First-principles data

* reaction Al(N(CH3)2)3Cl* → Al(N(CH3)2)2Cl* + N(CH3)2* on Al-terminated γ-TiAl(110): harmonic transition-state theory on optB88-vdW//rev-vdW-DF2 (remark: the same calculation in rev-vdW-DF2 missed its lab check on barriers) log10 of the rate constant of the forward reaction in s⁻¹ at 200 °C 6.8, log10 of the rate constant of the forward reaction in s⁻¹ at 300 °C 7.9, log10 of the rate constant of the forward reaction in s⁻¹ at 400 °C 8.6, log10 of the reverse rate coefficient in s⁻¹ per surface site at 300 °C, for unit coverages of the reacting species 2.9
* bare Mo(110) surface versus an amorphous Si$_{3}$N$_{4}$ surface with 4.3 NH$_{2}$ per nm² and 4.3 NH per nm², initial uptake of MoF6 with no inhibitor, partial pressure of the precursor: 10 Pa: transition-state theory on r2SCAN+rVV10 (no better than guessing on published processes) (remark: this method missed its lab check on sticking probabilities; first steps on ideal surfaces, not a film's selectivity; one patch of a glass that a learned potential made; the slab has a lower form; this approach missed its lab check on selectivity; uptake on Mo(110) may be too high) base-10 logarithm of the uptake rate on Mo(110) relative to Si$_{3}$N$_{4}$ at 250 °C 0.2, base-10 logarithm of the uptake rate on Mo(110) relative to Si$_{3}$N$_{4}$ at 400 °C 1.0, base-10 logarithm of the uptake rate on Mo(110) relative to Si$_{3}$N$_{4}$ at 550 °C 1.7
* the reaction SiHF2* → SiHF* + F* on Si/Ti-terminated C54-TiSi2(131) (axes a < b < c): RPBE//rev-vdW-DF2 (remark: not checked against measurements) reaction energy with each species adsorbed separately -0.45 eV
* intermediate in the aqueous oxidation of the Si-Si bond of SiH2(OH)-SiF3 (a cluster model of silicon) by HO2⁻, 3 further explicit waters, etchant at 1 mol/L, multistep oxidation; at this point: with the bond whole: ωB97M-V/SMD//B3LYP-D4 Si–Si(leaving group) Wiberg bond index 0.83, IAO partial charge of the central Si 0.72 e, IAO partial charge of the leaving silicon atom 1.62 e